{"compound": "bare (111)B face of InAs reconstructed with 2×2 periodicity", "system": "reaction SiH4(g) → SiH3* + H* (dissociative adsorption) at two atoms of one trimer (bare As and bare As), 1.92 nm² cell", "method": "r²SCAN+rVV10", "TS distance between the Si and As atoms that become bonded [Å]": 2.43, "TS distance between the H and As atoms that become bonded [Å]": 1.78, "R(Si-H) in the transition-state geometry, bond broken [Å]": 1.98, "lower bound on the imaginary mode frequency at the first-order saddle point [cm-1]": 266}